Simulation summary

| compound | symmetry | system | method | frequency of the lowest Γ-point optical mode (negative values denote imaginary frequencies) [cm-1] |
|---|---|---|---|---|
| BaLa2O3 | P-3m1, trigonal | - | HSEsol+SOC | 84.74 |
| D03 AlCu3 | - | - | optPBE-vdW | 149.4 |
| GaIn3P2Sb2 | R3m, rhombohedral | +3.6% equibiaxial strain in (0001) | PBEsol | 30.73 |
| Cl3Cs2Tl | Immm, orthorhombic | +1.5% equibiaxial strain in (001) | LDA | -53.95 |
| CN2Ti4 | I4/mmm, tetragonal | - | PET-OMat-S (machine-learned potential) | 226.1 |
| BaNiSn2 | R-3m, rhombohedral | in the unit cell of BaPdSn2 | MACE-MPA-0 (machine-learned potential) | 59.91 |
| L21 AlNbRu2 | - | +0.5% equibiaxial strain in (001) | PBEsol | 198.4 |
| RbNaLiAs | R3m | - | PBEsol | 61.30 |